Computed values

According to DFT (r2SCAN), Ta3HfSi2 in Fmm2 has a volume of 16.5 Å³ per atom.

At the DFT (r2SCAN) level, Ru3Ta2Y in P4/mmm shows a density of 12.10 g/cm³, an energy above competing phases of -8 meV/atom, a cohesive energy of 6.94 eV/atom and a states at Fermi level of 0.30 per eV per atom.